According to r2SCAN+rVV10, the (100) surface plane of Sr4SiAs4 (P-43n, No. 218) (remark: may be polar) has a surface energy of 0.7 J m⁻².
At the DFT-r2SCAN level, the (211) surface of Ca2GaAlO5 (Ima2) shows a surface energy of 1.5 J m⁻².
According to DFT-r2SCAN, BiSnSbO6 (P312, No. 149) has a ⟨ħω_LO⟩ of 54 meV, a high-frequency dielectric constant ε∞ used in the polaron model of 4.68 and a static dielectric constant ε0 in the Fröhlich polaron model of 23.7.
At the DFT-r2SCAN level, Re8CuAl5 (P4/mmm, No. 123) shows a B0 of 245 GPa.